Calculated properties

Formula & Case & Method & Remark & Energy of defect formation with the Fermi level at the gap centre [eV] & Favoured charge state with the Fermi energy at the middle of the band gap [e] \\
\hline
cubic Sc$_2$O$_3$ & ruthenium dopant on a scandium site, Wyckoff 8a site with 6 O neighbours, mean distance 2.12 Å, chemical potentials set to the elemental phases & r2SCAN with HSE06 band edges & not checked against measurements & 7.69 & 1 \\